{"compound": "orthorhombic YBiIn₂S₆", "space_group": "#31", "method": "r2SCAN+rVV10", "computed minimum direct energy gap [eV]": 1.85}